At the HSE06 on r²SCAN+rVV10 geometries level, Ba-doped polar orthorhombic Hf₀.₅Zr₀.₅O₂ (Pca2₁) with Ba on 3.12% of cation sites and charge-compensating vacancies on 1.56% of O sites (Zr₁₆Hf₁₅BaO₆₃ SQS (one configuration), (001) film strained biaxially by +1%, collective polarization reversal, anions crossing the cation planes, Pbcm-mediated) (remark: not checked against measurements) shows an energy barrier to polarisation reversal, ΔE_b of 179.3 meV per formula unit.
At the r²SCAN+rVV10 level, Ca/Ge co-substituted wurtzite GaN with cation-site fractions of 25% Ca and 25% Ge (fully relaxed, one Ga₂₄Ca₁₂Ge₁₂N₄₈ SQS, uniform switching through the layered hexagonal (P6_3/mmc) structure) (remark: not checked against measurements) shows an energy barrier to polarisation reversal, ΔE_b of 340.4 meV per formula unit, an energy difference between the reversed and initial states at fixed dopant positions of 8.3 meV per formula unit and a P_s along c (ΔP/2) of 118.5 μC/cm².
At the PBEsol level, Be/Hf co-substituted wurtzite AlN with cation-site fractions of 12.5% Be and 12.5% Hf (fully relaxed, one Al₃₆Be₆Hf₆N₄₈ SQS, uniform switching through the layered hexagonal (P6_3/mmc) structure) (remark: not checked against measurements) shows an energy barrier to polarisation reversal, ΔE_b of 136.3 meV per formula unit, an energy difference between the reversed and initial states at fixed dopant positions of -2.7 meV per formula unit and a P_s along c (ΔP/2) of 120.7 μC/cm².
At the r²SCAN+rVV10 level, wz-ZnS with a cation-site Mg concentration of 25% (cell relaxed to zero stress, single Zn₃₆Mg₁₂S₄₈ SQS, lowest-energy polarization inversion path found with no imposed uniformity, 48 f.u.) (remark: not checked against measurements) shows an energy barrier to polarisation reversal, ΔE_b of 76.3 meV per formula unit.
At the r²SCAN+rVV10 level, Mg/Ti co-substituted wurtzite Al₀.₇₅Sc₀.₂₅N with cation-site fractions of 8.33% Mg and 8.33% Ti (cell relaxed to zero stress, single Al₂₈Sc₁₂Ti₄Mg₄N₄₈ SQS, lowest-energy polarization inversion path found with no imposed uniformity, 48 f.u.) (remark: not checked against measurements) shows an energy barrier to polarisation reversal, ΔE_b of 45.9 meV per formula unit.
At the r2SCAN level, wz-ZnS with a cation-site Cd concentration of 25% (fully relaxed, one Zn₃₆Cd₁₂S₄₈ SQS, uniform switching through the layered hexagonal (P6_3/mmc) structure) (remark: not checked against measurements) shows an energy barrier to polarisation reversal, ΔE_b of 305.3 meV per formula unit, an energy difference between the reversed and initial states at fixed dopant positions of 0.3 meV per formula unit and a P_s along c (ΔP/2) of 60.4 μC/cm².
At the r²SCAN+rVV10 level, polar orthorhombic (Pca21) ZrO2 with Lu on 6.25% of the cation sites and compensating vacancies on 1.56% of the O sites ((111) film at -2% biaxial strain, one quasi-random Zr30Lu2O63 cell, uniform polarization reversal with the polar and spacer layers swapping roles) (remark: not checked against measurements) shows an energy barrier to polarisation reversal, ΔE_b of 33.6 meV per formula unit, an energy difference between the reversed and initial states at fixed dopant positions of 16.8 meV per formula unit, a P_s along c (ΔP/2) of 53.3 μC/cm² and a P_s along the film normal of 31.7 μC/cm².
According to r²SCAN+rVV10, Mg/Si co-substituted wurtzite AlN with cation-site fractions of 16.7% Mg and 16.7% Si ((0001) film, in-plane biaxial strain 0%, a single quasi-random Al₃₂Mg₈Si₈N₄₈ configuration, best (lowest) unconstrained path found for reversing P in 48 f.u.) (remark: not checked against measurements) has an energy barrier to polarisation reversal, ΔE_b of 87.0 meV per formula unit.
At the PBEsol level, La,V-codoped polar orthorhombic ZrO₂ (Pca2₁) with 9.38% La and 9.38% V on the cation sites (zero stress, single Zr₂₆La₃V₃O₆₄ SQS cell, homogeneous polarization switching with polar and spacer layers interchanged) (remark: not checked against measurements; the polar phase is strongly distorted) shows an energy barrier to polarisation reversal, ΔE_b of 30.4 meV per formula unit, an energy difference between the reversed and initial states at fixed dopant positions of 14.2 meV per formula unit and a P_s along c (ΔP/2) of 43.8 μC/cm².
According to HSE06 on r²SCAN+rVV10 geometries, Sc-doped polar orthorhombic HfO₂ (Pca2₁) with Sc on 6.25% of cation sites and charge-compensating vacancies on 1.56% of O sites (biaxially strained (-2%) (111) film, single Hf₃₀Sc₂O₆₃ SQS, coherent polarization reversal by exchange of the polar and nonpolar spacer layers) (remark: not checked against measurements) has an energy barrier to polarisation reversal, ΔE_b of 56.4 meV per formula unit.
At the PBEsol level, polar orthorhombic (Pca21) ZrO2 with Sc on 12.5% of the cation sites and compensating vacancies on 3.12% of the O sites ((001) film at +2% biaxial strain, one quasi-random Zr28Sc4O62 cell, lowest unconstrained path found for polarization reversal in 32 formula units) (remark: not checked against measurements; the polar phase is strongly distorted; its saddle is one of uniform reversal) shows an energy barrier to polarisation reversal, ΔE_b of 13.3 meV per formula unit.
According to r2SCAN, Zn/Si co-substituted wurtzite GaN with cation-site fractions of 8.33% Zn and 8.33% Si ((0001) film, in-plane biaxial strain +2%, a single quasi-random Ga₄₀Zn₄Si₄N₄₈ configuration, best (lowest) unconstrained path found for reversing P in 48 f.u.) (remark: not checked against measurements) has an energy barrier to polarisation reversal, ΔE_b of 94.4 meV per formula unit.
According to r²SCAN+rVV10, orthorhombic Pca2_1 Hf₀.₅Zr₀.₅O₂ doped with Si on 3.12% of the cation sites, with uncompensated vacancies on 3.12% of the O sites (fully relaxed, one Zr₁₆Hf₁₅SiO₆₂ SQS, uniform shift-across (SA) switching path through Pbcm, O passing through the cation planes) (remark: not checked against measurements) has an energy barrier to polarisation reversal, ΔE_b of 140.3 meV per formula unit, an energy difference between the reversed and initial states at fixed dopant positions of 30.8 meV per formula unit and a P_s along c (ΔP/2) of 68.6 μC/cm².
According to r2SCAN, polar orthorhombic (Pca21) ZrO2 with La on 6.25% of the cation sites and compensating vacancies on 1.56% of the O sites ((111) film at 0% biaxial strain, one quasi-random Zr30La2O63 cell, lowest unconstrained path found for polarization reversal in 32 formula units) (remark: not checked against measurements) has an energy barrier to polarisation reversal, ΔE_b of 27.9 meV per formula unit.
According to PBEsol, wz-GaN with a cation-site Gd concentration of 33.3% ((0001) film, +2% biaxial strain, Ga₃₂Gd₁₆N₄₈ SQS cell, homogeneous polarization switching via the h-BN-like structure) (remark: not checked against measurements) has an energy barrier to polarisation reversal, ΔE_b of 259.1 meV per formula unit and an energy difference between the reversed and initial states at fixed dopant positions of -0.1 meV per formula unit.
According to HSE06 on r²SCAN+rVV10 geometries, polar orthorhombic (Pca21) ZrO₂ with Y on 3.12% of the cation sites and Cl on 1.56% of the anion sites (fully relaxed, one Zr₃₁YO₆₃Cl SQS, uniform shift-across (SA) switching path through Pbcm, O passing through the cation planes) (remark: not checked against measurements) has an energy barrier to polarisation reversal, ΔE_b of 154.7 meV per formula unit.
According to PBEsol, Y,V-codoped polar orthorhombic HfO₂ (Pca2₁) with 3.12% Y and 3.12% V on the cation sites (stress-free, one Hf₃₀YVO₆₄ SQS, homogeneous ferroelectric reversal along the tetragonal-mediated path) (remark: not checked against measurements; the tetragonal structure is distorted) has an energy barrier to polarisation reversal, ΔE_b of 53.0 meV per formula unit, an energy difference between the reversed and initial states at fixed dopant positions of -4.1 meV per formula unit and a P_s along c (ΔP/2) of 50.2 μC/cm².
At the r2SCAN level, polar orthorhombic (Pca21) Hf₀.₅Zr₀.₅O₂ with La on 3.12% of the cation sites and F on 1.56% of the anion sites (cell relaxed to zero stress, single Zr₁₆Hf₁₅LaO₆₃F SQS, lowest-energy polarization inversion path found with no imposed uniformity, 32 f.u.) (remark: not checked against measurements) shows an energy barrier to polarisation reversal, ΔE_b of 51.9 meV per formula unit.
At the LDA level, wurtzite GaN with Be on 12.5% of the cation sites and Sn on 12.5% of the cation sites (stress-free, one quasi-random Ga36Be6Sn6N48 cell, uniform polarization reversal through the layered hexagonal structure) (remark: not checked against measurements) shows an energy barrier to polarisation reversal, ΔE_b of 412.2 meV per formula unit, an energy difference between the reversed and initial states at fixed dopant positions of 0.0 meV per formula unit and a P_s along c (ΔP/2) of 135.9 μC/cm².
At the HSE06 on r²SCAN+rVV10 geometries level, Ce-doped polar orthorhombic HfO₂ (Pca2₁) with Ce on 12.5% of cation sites (biaxially strained (-2%) (001) film, single Hf₂₈Ce₄O₆₄ SQS, coherent polarization reversal by exchange of the polar and nonpolar spacer layers) (remark: not checked against measurements) shows an energy barrier to polarisation reversal, ΔE_b of 53.8 meV per formula unit.
At the r²SCAN+rVV10 level, Zn/Ti co-substituted wurtzite AlN with cation-site fractions of 8.33% Zn and 8.33% Ti ((0001) film, +3% biaxial strain, Al₄₀Zn₄Ti₄N₄₈ SQS cell, homogeneous polarization switching via the h-BN-like structure) (remark: not checked against measurements) shows an energy barrier to polarisation reversal, ΔE_b of 160.8 meV per formula unit, an energy difference between the reversed and initial states at fixed dopant positions of 2.8 meV per formula unit and a P_s along c (ΔP/2) of 115.2 μC/cm².
According to r2SCAN, polar orthorhombic (Pca21) HfO2 with Ba on 3.12% of the cation sites and W on 3.12% of the cation sites (stress-free, one quasi-random Hf30BaWO64 cell, uniform polarization reversal with the polar and spacer layers swapping roles) (remark: not checked against measurements) has an energy barrier to polarisation reversal, ΔE_b of 40.4 meV per formula unit, an energy difference between the reversed and initial states at fixed dopant positions of 1.9 meV per formula unit and a P_s along c (ΔP/2) of 50.1 μC/cm².
At the PBEsol level, Zn/Hf co-substituted wurtzite AlN with cation-site fractions of 16.7% Zn and 16.7% Hf ((0001) film, -1% biaxial strain, Al₃₂Zn₈Hf₈N₄₈ SQS cell, homogeneous polarization switching via the h-BN-like structure) (remark: not checked against measurements) shows an energy barrier to polarisation reversal, ΔE_b of 349.6 meV per formula unit, an energy difference between the reversed and initial states at fixed dopant positions of -8.0 meV per formula unit and a P_s along c (ΔP/2) of 125.5 μC/cm².
According to PBEsol, wurtzite AlN with Be on 4.17% of the cation sites and Sn on 4.17% of the cation sites (stress-free, one quasi-random Al44Be2Sn2N48 cell, uniform polarization reversal through the layered hexagonal structure) (remark: not checked against measurements) has an energy barrier to polarisation reversal, ΔE_b of 214.6 meV per formula unit, an energy difference between the reversed and initial states at fixed dopant positions of 1.5 meV per formula unit and a P_s along c (ΔP/2) of 133.8 μC/cm².
At the PBEsol level, the wurtzite polymorph of Zn₀.₆₇Mg₀.₃₃O with S substituting for 8.33 of every 100 anions (cell relaxed to zero stress, single Zn₃₂Mg₁₆O₄₄S₄ SQS, lowest-energy polarization inversion path found with no imposed uniformity, 48 f.u.) (remark: not checked against measurements) shows an energy barrier to polarisation reversal, ΔE_b of 52.6 meV per formula unit.
At the LDA level, Mg,W-codoped polar orthorhombic HfO₂ (Pca2₁) with 3.12% Mg and 3.12% W on the cation sites (stress-free, one Hf₃₀MgWO₆₄ SQS, homogeneous ferroelectric reversal along the tetragonal-mediated path) (remark: not checked against measurements; the tetragonal structure is no minimum here, so the path may pass by others) shows an energy barrier to polarisation reversal, ΔE_b of 70.2 meV per formula unit, an energy difference between the reversed and initial states at fixed dopant positions of -0.7 meV per formula unit and a P_s along c (ΔP/2) of 56.5 μC/cm².
At the PBEsol level, Mg/Hf co-substituted wurtzite Al₀.₇₅Sc₀.₂₅N with cation-site fractions of 4.17% Mg and 4.17% Hf (cell relaxed to zero stress, single Al₃₂Sc₁₂Hf₂Mg₂N₄₈ SQS, lowest-energy polarization inversion path found with no imposed uniformity, 48 f.u.) (remark: not checked against measurements) shows an energy barrier to polarisation reversal, ΔE_b of 64.6 meV per formula unit.
According to PBEsol, polar orthorhombic (Pca21) HfO2 with Al on 6.25% of the cation sites and W on 3.12% of the cation sites (stress-free, one quasi-random Hf29Al2WO64 cell, uniform polarization reversal through the tetragonal structure) (remark: not checked against measurements; the tetragonal structure is distorted) has an energy barrier to polarisation reversal, ΔE_b of 47.2 meV per formula unit, an energy difference between the reversed and initial states at fixed dopant positions of 9.2 meV per formula unit and a P_s along c (ΔP/2) of 49.3 μC/cm².
At the HSE06 on r²SCAN+rVV10 geometries level, Gd-doped polar orthorhombic HfO₂ (Pca2₁) with Gd on 12.5% of cation sites and charge-compensating vacancies on 3.12% of O sites ((111) film, in-plane biaxial strain 0%, a single quasi-random Hf₂₈Gd₄O₆₂ configuration, best (lowest) unconstrained path found for reversing P in 32 f.u.) (remark: not checked against measurements) shows an energy barrier to polarisation reversal, ΔE_b of 39.3 meV per formula unit.
According to HSE06 on r²SCAN+rVV10 geometries, polar orthorhombic (Pca21) HfO2 with Gd on 6.25% of the cation sites and compensating vacancies on 1.56% of the O sites ((001) film at -3% biaxial strain, one quasi-random Hf30Gd2O63 cell, uniform polarization reversal with the polar and spacer layers swapping roles) (remark: not checked against measurements) has an energy barrier to polarisation reversal, ΔE_b of 65.8 meV per formula unit.
According to PBEsol, Ho-doped polar orthorhombic Hf₀.₅Zr₀.₅O₂ (Pca2₁) with Ho on 6.25% of cation sites and charge-compensating vacancies on 1.56% of O sites (zero stress, single Hf₁₅Zr₁₅Ho₂O₆₃ SQS cell, homogeneous polarization switching with polar and spacer layers interchanged) (remark: not checked against measurements) has an energy barrier to polarisation reversal, ΔE_b of 46.3 meV per formula unit, an energy difference between the reversed and initial states at fixed dopant positions of 16.5 meV per formula unit and a P_s along c (ΔP/2) of 49.1 μC/cm².
According to r2SCAN, Li/Y co-substituted wurtzite ZnO with cation-site fractions of 4.17% Li and 4.17% Y (cell relaxed to zero stress, single Zn₄₄Li₂Y₂O₄₈ SQS, lowest-energy polarization inversion path found with no imposed uniformity, 48 f.u.) (remark: not checked against measurements) has an energy barrier to polarisation reversal, ΔE_b of 51.1 meV per formula unit.